Computed values

With PBEsol, we obtain for the (100) surface of K3Na2Cl5 [Immm] (6.2 Å film) a surface formation energy of 0.3 J/m2.

Calculations on the (11-20) facet of hafnium monosilicide [P6<sub>3</sub>/mmc, no. 194] (9.3 Å thick film) with PBE yield a surface formation energy of 1.7 J/m2.

With AM05, we obtain for the (110) surface of rock-salt BaO [Fm-3m] (9.8 Å film) a surface formation energy of 1.0 J/m2.

With PBE, we obtain for the (110) facet of NbMn<sub>2</sub>Al [Fm-3m, no. 225] (8.5 Å thick film) a surface formation energy of 2.3 J/m2.

Calculations on the (11-20) surface of Zn5SeTe4 [R3m] (4.2 Å film) with SevenNet-0 (machine-learned potential) yield a surface formation energy of 0.2 J/m2.

With revTPSS, we obtain for the (111) facet of fluorite cadmium fluoride [Fm-3m, no. 225] (15.6 Å thick film) (remark: doubtful: it includes the strain energy of another functional's geometry) a surface formation energy of 0.3 J/m2.

With PBEsol, we obtain for the (001) facet of PdNi<sub>5</sub> [P2/m, no. 10] (6.1 Å thick film) a surface formation energy of 2.4 J/m2.

Calculations on the (11-20) facet of TlInP<sub>2</sub> [R3m, no. 160] (6.4 Å thick film) with PBE yield a surface formation energy of 0.5 J/m2.

Calculations on the (110) facet of ScHfCu<sub>2</sub> [P4/mmm, no. 123] (4.5 Å thick film) with PET-OMat-S (machine-learned potential) yield a surface formation energy of 1.3 J/m2.

With PBEsol, we obtain for the (010) facet of ordered Sn<sub>0.5</sub>Si<sub>0.5</sub>O<sub>2</sub> [Cmmm, no. 65] (9.7 Å thick film) a surface formation energy of 1.3 J/m2.

Calculations on the (010) facet of MgCd<sub>2</sub>S<sub>3</sub> [Imm2, no. 44] (12.2 Å thick film) with PBE (remark: doubtful: it includes the strain energy of another functional's geometry) yield a surface formation energy of 0.4 J/m2.

With PBEsol, we obtain for the (100) facet of YAgSb<sub>2</sub> [P4/nmm, no. 129] (4.3 Å thick film) a surface formation energy of 0.9 J/m2.

Calculations on the (001) facet of nickel tungstate [P2/c, no. 13] (9.8 Å thick film) with r2SCAN (remark: doubtful: it includes the strain energy of another functional's geometry) yield a surface formation energy of 1.4 J/m2.

With vdW-DF-C09, we obtain for the (001) facet of rock-salt cesium chloride [Fm-3m, no. 225] (10.3 Å thick film) a surface formation energy of 0.2 J/m2.

With r2SCAN, we obtain for the (110) facet of sphalerite zinc selenide (16.2 Å thick film) (remark: doubtful: it includes the strain energy of another functional's geometry) a surface formation energy of 0.4 J/m2. Experiment gives it a surface energy of 0.6 J/m² ((110) face, fracture energy, fracture experiments).

With PET-OMAD-S (machine-learned potential), we obtain for the (10-10) surface of Hf3CN2 [P6322] (4.7 Å film) a surface formation energy of 3.0 J/m2.

Calculations on the (11-20) facet of TiSiC<sub>2</sub> [P6<sub>3</sub>mc, no. 186] (6.4 Å thick film) with PBE yield a surface formation energy of 1.8 J/m2.

Calculations on the (11-20) facet of KHgAs [P6<sub>3</sub>/mmc, no. 194] (4.5 Å thick film) with PBE+D3 (remark: doubtful: it includes the strain energy of another functional's geometry) yield a surface formation energy of 0.5 J/m2.

Calculations on the (010) facet of ordered CdSe<sub>0.25</sub>Te<sub>0.75</sub> [Cm, no. 8] (4.6 Å thick film) with r2SCAN+D3(BJ) (remark: doubtful: it includes the strain energy of another functional's geometry) yield a surface formation energy of 0.3 J/m2.

Calculations on the (110) surface of CsCl-type MgRh [Pm-3m] (6.5 Å film) with PW91 (remark: doubtful: it includes the strain energy of another functional's geometry) yield a surface formation energy of 1.6 J/m2.

With PBE, we obtain for the (100) facet of Y<sub>2</sub>BiO<sub>2</sub> [I4/mmm, no. 139] (9.7 Å thick film) a surface formation energy of 0.9 J/m2.

With PBEsol, we obtain for the (11-20) surface of Ga2AlP3 [P3m1] (3.9 Å film) a surface formation energy of 0.7 J/m2.

Calculations on the (110) surface of Pb3SeTe2 [I4/mmm] (12.7 Å film) with PBEsol yield a surface formation energy of 0.2 J/m2.

With PBEsol+D3(BJ), we obtain for the (11-20) facet of ZnSiCS [R3m, no. 160] (4.9 Å thick film) (remark: doubtful: it includes the strain energy of another functional's geometry) a surface formation energy of 1.7 J/m2.

With LDA, we obtain for the (11-20) facet of K<sub>2</sub>PdC<sub>2</sub> [P-3m1, no. 164] (10.4 Å thick film) a surface formation energy of 0.5 J/m2.

With EAM (force field), we obtain for the (110) surface of PdNiAu2 [P4/mmm] (8.3 Å film) a surface formation energy of 1.3 J/m2.

With PBE, we obtain for the (10-10) facet of SrCu<sub>4</sub>As<sub>2</sub> [R-3m, no. 166] (4.9 Å thick film) a surface formation energy of 0.9 J/m2.

Calculations on the (010) facet of Hf<sub>2</sub>CN [C2/m, no. 12] (8.1 Å thick film) with rev-vdW-DF2 (remark: doubtful: it includes the strain energy of another functional's geometry) yield a surface formation energy of 3.7 J/m2.

Calculations on the (001) facet of ordered CoGe<sub>0.5</sub>Si<sub>0.5</sub> [P2<sub>1</sub>, no. 4] (9.0 Å thick film) with r2SCAN yield a surface formation energy of 2.0 J/m2.

Calculations on the (010) facet of ordered In<sub>0.75</sub>Ga<sub>0.25</sub>P<sub>0.5</sub>As<sub>0.5</sub> [Cm, no. 8] (4.2 Å thick film) with PBE (remark: doubtful: it includes the strain energy of another functional's geometry) yield a surface formation energy of 0.4 J/m2.

Calculations on the (010) facet of BaAg<sub>2</sub>SnS<sub>4</sub> [I222, no. 23] (10.7 Å thick film) with SevenNet-0 (machine-learned potential) yield a surface formation energy of 0.2 J/m2.

With CHGNet 0.3.0 (machine-learned potential), we obtain for the (100) facet of ordered Ta<sub>0.5</sub>Nb<sub>0.5</sub>Te<sub>4</sub> [P422, no. 89] (19.4 Å thick film) a surface formation energy of 0.0 J/m2.